Formula	System	Functional	Remark	Result
amorphous InGaZnO4	O atom (neighbours Ga at 1.98 Å (which has 5 O), In at 2.08 Å (4 O), In at 2.16 Å (6 O), In at 2.32 Å (7 O); 4.0 Å from the defect) at an O vacancy (charge +2; the missing O was bonded to 1 In, 2 Ga and 1 Zn; nearest metals Ga at 2.2 Å, Ga at 2.2 Å, In at 2.3 Å, Zn at 2.7 Å and In at 3.3 Å)	HSE06 ΔSCF on r2SCAN geometries	not checked against measurements; a learned potential made the glass; without the cell's charged background, about 0.2 eV higher per unit of positive charge	core-electron binding energy shift ΔCEBE of O 1s from the O mean in the defect-free film -0.17 eV
rutile tin(IV) oxide	molybdenum replacing tin, charge +2, atom: O with 1 Mo at 1.92 Å and 2 Sn at 2.17 to 2.18 Å, 1.9 Å from the defect	PBEsol ΔSCF on r2SCAN geometries	such values missed their lab check	binding-energy shift of the O 1s photoemission peak from its position in the defect-free material 0.92 eV
(0001) face of low quartz (α-SiO₂), terminated by geminal silanols at 9.7 per nm²	O atom (bonded to Mo) of intact adsorbed MoOCl4, θ = 0.70 nm⁻²	PBEsol ΔSCF on r2SCAN+rVV10 geometries	not checked against measurements; less sure, as electrons probably drifted into a level that the hole pulls down	O 1s CLS vs. Mo-bonded O in gas-phase MoOCl₄ -1.06 eV
bare TiN(100)	O atom (bonded to H and C; donating an H bond to N) of intact adsorbed acetic acid, coverage 0.86 per nm²	RPBE ΔSCF on r2SCAN+rVV10 geometries	not checked against measurements; the hole is probably overscreened in this small cell	oxygen 1s binding energy plus the work function of the adsorbate-free surface, relative to the 1s binding energy of oxygen bonded to hydrogen and carbon in AcOH vapor -3.79 eV
hydroxylated α-Al2O3(0001), with 15.3 bridging OH per nm²	O atom (in C6H15O3Si; bonded to C and Si; accepting an H bond from O; one of 3 alike) of the adsorbed product of the step O-H* + Si(OEt)4 → O-Si(OEt)3* + EtOH, coverage 0.73 per nm²	HSE06 ΔSCF on r2SCAN+rVV10 geometries	not checked against measurements; the product may have lower forms	O 1s CLS (ref. O bonded to C and Si in Si(OEt)4 gas) -0.72 eV
SiO₂ on Si₀.₇₅Ge₀.₂₅(001) pseudomorphic to Si	O atom (bonded to 2 Si at 1.63 to 1.64 Å with an angle of 132°; 2.5 Å from the defect's centre; 2.8 Å into the amorphous SiO2 from the interface) at an O vacancy (charge 0; 2.7 Å into the amorphous SiO2 from the interface) in a stack	r2SCAN ΔSCF on HSE06 geometries	atoms' shifts narrowly missed their lab check; one small model of the interface; the alloy is an ordered stand-in	O 1s binding energy shift relative to the average inside the defect-free amorphous SiO₂ -0.49 eV
amorphous In-Ga-Zn oxide (In:Ga:Zn = 4:2:3)	O atom (neighbours Zn at 2.01 Å (which has 5 O), In at 2.15 Å (5 O), In at 2.22 Å (6 O), In at 2.24 Å (5 O)), defect-free, quenched sample 5	LAK ΔSCF on r2SCAN geometries	not checked against measurements; a learned potential made the glass	core-electron binding energy shift ΔCEBE of O 1s from the O mean in the defect-free film -0.23 eV
amorphous 10:1:1 indium-gallium-zinc oxide	O atom (neighbours Ga at 1.87 Å (which has 4 O), In at 2.11 Å (4 O), In at 2.15 Å (5 O); 2.5 Å from the defect) at an O vacancy (charge 0; the missing O was bonded to 3 In; nearest metals In at 1.8 Å, In at 2.3 Å, In at 2.3 Å, In at 3.1 Å and In at 3.6 Å)	HSE06 ΔSCF on r2SCAN geometries	not checked against measurements; a learned potential made the glass; it may ionize in a larger cell	core-electron binding energy shift ΔCEBE of O 1s from the O mean in the defect-free film 0.33 eV